PET-MAD (a learned potential) run on Si(+2)–O–Si(+3) pathway for silicon migration at the interface of (001)-oriented silicon with SiO₂ (structural model A, across 18: Si–O–Si = 144°) under an applied strain of -2.5% finished: energy after the jump minus energy before = 0.985 eV, migration barrier = 1.00 eV
PET-MAD (a learned potential, grain ang: 18, relaxed ang: 12) run on Cu Σ11(113) GB with B and H co-segregated to interstitial sites 1 and 2 respectively finished: segregation energy per defect = -0.376 eV, grain boundary energy = -0.794 J/m2, excess volume = 0.680 angstrom
PET-MAD (a learned potential) run on a Σ17(530) grain boundary in Cu with S for its roomy atom and S for its tight atom finished: segregation energy per defect = -0.87 eV, excess volume = 1.06 angstrom
CCSD(T) (Psi4, basis: jun-cc-pV(T+d)Z) run on reaction in which InH inserts into the bond between H₃Si and SH finished: prereactive complex binding energy = 15.90 kJ mol⁻¹, energy barrier of the insertion reaction = 80.32 kJ mol⁻¹, reaction energy ΔE = -64.90 kJ mol⁻¹